First-principles data

formula	system	functional	remark	result
Ba-doped polar orthorhombic HfO2 (Pca2₁) with Ba on 3.12% of cation sites and charge-compensating vacancies on 1.56% of O sites	(001)-oriented film at +3% biaxial strain, single Hf31BaO63 special quasirandom structure, lowest unconstrained polarization-switching path found for 32 formula units	HSE06 on r²SCAN+rVV10 geometries	not checked against measurements	polarization reversal barrier 48.5 meV per formula unit
Mg-doped polar orthorhombic Hf0.5Zr0.5O2 (Pca2₁) with Mg on 3.12% of cation sites and charge-compensating vacancies on 1.56% of O sites	(001)-oriented film at 0% biaxial strain, single Zr16Hf15MgO63 special quasirandom structure, lowest unconstrained polarization-switching path found for 32 formula units	GGA-PBEsol	not checked against measurements; the path passes a structure below both polar states	polarization reversal barrier 29.8 meV per formula unit
Sr-doped polar orthorhombic ZrO2 (Pca2₁) with Sr on 3.12% of cation sites and charge-compensating vacancies on 1.56% of O sites	film orientation (001), biaxial strain -1%, one Zr31SrO63 SQS, switching path: uniform, via Pbcm, oxygen through the cation planes	HSE06 on r²SCAN+rVV10 geometries	not checked against measurements	polarization reversal barrier 156.3 meV per formula unit
Ca-doped polar orthorhombic ZrO2 (Pca2₁) with Ca on 3.12% of cation sites and charge-compensating vacancies on 1.56% of O sites	zero external stress, one special quasi-random Zr31CaO63 cell, domain-wall-free switching with interchange of the spacer and polar layers	HSE06 on r²SCAN+rVV10 geometries	not checked against measurements	polarization reversal barrier 39.0 meV per formula unit
wurtzite Al0.67Sc0.33N with 8.33% of the anions replaced by P	fully relaxed, one Al32Sc16P4N44 SQS, uniform switching through the layered hexagonal (P6_3/mmc) structure	DFT-LDA	not checked against measurements	polarization reversal barrier 140.3 meV per formula unit; end-point energy difference of the switching path (final minus initial) at fixed dopant arrangement 8.6 meV per formula unit; spontaneous polarization Ps (half the switched charge along c) 105.0 μC/cm²
Be-doped polar orthorhombic ZrO2 (Pca2₁) with Be on 6.25% of cation sites and charge-compensating vacancies on 3.12% of O sites	zero stress, one Zr30Be2O62 SQS supercell, coherent switching, oxygen moving across the cation planes, Pbcm pathway	r²SCAN	not checked against measurements	polarization reversal barrier 144.7 meV per formula unit; end-point energy difference of the switching path (final minus initial) at fixed dopant arrangement 15.3 meV per formula unit; spontaneous polarization Ps (half the switched charge along c) 69.1 μC/cm²
wurtzite GaN with Er on 50% of the cation sites	stress-free, one quasi-random Ga24Er24N48 cell, lowest unconstrained path found for polarization reversal in 48 formula units	GGA-PBEsol	not checked against measurements; the saddle is unconfirmed	polarization reversal barrier 45.8 meV per formula unit
wz-Al0.67Sc0.33N with a cation-site Ga concentration of 8.33%	(0001)-oriented film at +1% biaxial strain, single Al28Sc16Ga4N48 special quasirandom structure, lowest unconstrained polarization-switching path found for 48 formula units	r²SCAN	not checked against measurements	polarization reversal barrier 58.3 meV per formula unit
wurtzite AlN	(0001) film at 0% biaxial strain, lowest unconstrained path found for polarization reversal in 48 formula units	DFT-LDA	not checked against measurements	polarization reversal barrier 97.3 meV per formula unit
cation-codoped polar orthorhombic Hf0.5Zr0.5O2 containing Al (6.25% of cation sites) and Ta (6.25% of cation sites)	zero external stress, single Hf14Zr14Al2Ta2O64 SQS cell, concerted ferroelectric switching via tetragonal geometry	GGA-PBEsol	not checked against measurements; the tetragonal structure is distorted	polarization reversal barrier 44.6 meV per formula unit; end-point energy difference of the switching path (final minus initial) at fixed dopant arrangement 3.3 meV per formula unit; spontaneous polarization Ps (half the switched charge along c) 49.5 μC/cm²
polar orthorhombic (Pca21) HfO2 with Cd on 3.12% of the cation sites and compensating vacancies on 1.56% of the O sites	stress-free, one quasi-random Hf31CdO63 cell, uniform polarization reversal with oxygen crossing the cation planes, through Pbcm	r²SCAN	not checked against measurements	polarization reversal barrier 176.7 meV per formula unit; end-point energy difference of the switching path (final minus initial) at fixed dopant arrangement 0.0 meV per formula unit; spontaneous polarization Ps (half the switched charge along c) 67.2 μC/cm²
wurtzite GaN with B on 4.17% of the cation sites	(0001) film at 0% biaxial strain, one quasi-random Ga46B2N48 cell, uniform polarization reversal through the layered hexagonal structure	DFT-LDA	not checked against measurements	polarization reversal barrier 546.0 meV per formula unit; end-point energy difference of the switching path (final minus initial) at fixed dopant arrangement 0.0 meV per formula unit
cation-codoped polar orthorhombic ZrO2 containing Gd (3.12% of cation sites) and Nb (3.12% of cation sites)	zero stress, one Zr30GdNbO64 SQS supercell, coherent switching, oxygen moving across the cation planes, Pbcm pathway	HSE06 on r²SCAN+rVV10 geometries	not checked against measurements	polarization reversal barrier 160.4 meV per formula unit
polar orthorhombic (Pca21) ZrO2 with Si on 6.25% of the cation sites	(001) film, -3% biaxial strain, Zr30Si2O64 SQS cell, homogeneous polarization switching via the tetragonal phase	GGA-PBEsol	not checked against measurements; the tetragonal structure is distorted	polarization reversal barrier 59.5 meV per formula unit; end-point energy difference of the switching path (final minus initial) at fixed dopant arrangement 13.1 meV per formula unit; spontaneous polarization Ps (half the switched charge along c) 58.2 μC/cm²
polar orthorhombic (Pca21) Hf0.5Zr0.5O2 with Ti on 6.25% of the cation sites	(111) film, -3% biaxial strain, Hf15Zr15Ti2O64 SQS cell, homogeneous polarization switching via the tetragonal phase	r²SCAN+rVV10	not checked against measurements	polarization reversal barrier 31.5 meV per formula unit; end-point energy difference of the switching path (final minus initial) at fixed dopant arrangement -2.1 meV per formula unit; spontaneous polarization Ps (half the switched charge along c) 60.0 μC/cm²; out-of-plane spontaneous polarization 36.2 μC/cm²
polar orthorhombic (Pca21) Hf0.5Zr0.5O2 with Ge on 6.25% of the cation sites	(111) film, +1% biaxial strain, Hf15Zr15Ge2O64 SQS cell, homogeneous polarization switching via the tetragonal phase	GGA-PBEsol	not checked against measurements; the tetragonal structure is distorted	polarization reversal barrier 33.4 meV per formula unit; end-point energy difference of the switching path (final minus initial) at fixed dopant arrangement 12.8 meV per formula unit; spontaneous polarization Ps (half the switched charge along c) 43.2 μC/cm²
Gd-doped polar orthorhombic ZrO2 (Pca2₁) with Gd on 6.25% of cation sites and charge-compensating vacancies on 1.56% of O sites	biaxially strained (-1%) (001) film, single Zr30Gd2O63 SQS, coherent polarization reversal by exchange of the polar and nonpolar spacer layers	HSE06 on r²SCAN+rVV10 geometries	not checked against measurements	polarization reversal barrier 22.7 meV per formula unit
Y,F-codoped polar orthorhombic HfO2 (Pca2₁) with Y on 3.12% of cation sites and F on 1.56% of anion sites	cell relaxed to zero stress, single Hf31YO63F SQS, lowest-energy polarization inversion path found with no imposed uniformity, 32 f.u.	r²SCAN+rVV10	not checked against measurements	polarization reversal barrier 58.6 meV per formula unit
Pb-doped polar orthorhombic HfO2 (Pca2₁) with Pb on 6.25% of cation sites and charge-compensating vacancies on 3.12% of O sites	cell relaxed to zero stress, single Hf30Pb2O62 SQS, lowest-energy polarization inversion path found with no imposed uniformity, 32 f.u.	GGA-PBEsol	not checked against measurements	polarization reversal barrier 30.7 meV per formula unit
wz-AlN with a cation-site Lu concentration of 33.3%	(0001)-oriented film at +1% biaxial strain, single Al32Lu16N48 special quasirandom structure, lowest unconstrained polarization-switching path found for 48 formula units	HSE06 on r²SCAN+rVV10 geometries	not checked against measurements	polarization reversal barrier 38.9 meV per formula unit
wz-AlN with a cation-site Gd concentration of 33.3%	(0001)-oriented film at -3% biaxial strain, single Al32Gd16N48 special quasirandom structure, lowest unconstrained polarization-switching path found for 48 formula units	HSE06 on r²SCAN+rVV10 geometries	not checked against measurements; the path passes a structure below both polar states	polarization reversal barrier 8.5 meV per formula unit
wurtzite-type AlN with magnesium substituted on 25% and tantalum on 12.5% of the cation sites	(0001)-oriented film at +3% biaxial strain, single Al30Mg12Ta6N48 special quasirandom structure, lowest unconstrained polarization-switching path found for 48 formula units	r²SCAN	not checked against measurements	polarization reversal barrier 46.7 meV per formula unit
cation-codoped polar orthorhombic Hf0.5Zr0.5O2 containing In (6.25% of cation sites) and Ta (6.25% of cation sites)	zero external stress, one special quasi-random Hf14Zr14In2Ta2O64 cell, domain-wall-free switching with interchange of the spacer and polar layers	DFT-LDA	not checked against measurements; another path to the same state is lower	polarization reversal barrier 124.5 meV per formula unit
Hf0.5Zr0.5O2 (polar orthorhombic, Pca2_1) co-doped with Al on 6.25% and Ga on 6.25% of cation sites, with charge-compensating vacancies on 3.12% of the O sublattice	zero stress, one Hf14Zr14Al2Ga2O62 SQS supercell, coherent switching, oxygen moving across the cation planes, Pbcm pathway	r²SCAN+rVV10	not checked against measurements; the polar phase is strongly distorted; includes an atom's hop to another site	polarization reversal barrier 140.2 meV per formula unit; end-point energy difference of the switching path (final minus initial) at fixed dopant arrangement 18.9 meV per formula unit; spontaneous polarization Ps (half the switched charge along c) 77.5 μC/cm²